## MgAu2ZnGa [P3m1, trigonal]
PET-MAD-S 1.6 (machine-learned potential) results
remark: without LO-TO splitting
highest Γ-point phonon frequency: 274 cm^-1

## RbPdO6Br [P312, trigonal]
DFT-r2SCAN results
remark: without LO-TO splitting
highest Γ-point phonon frequency: 668 cm^-1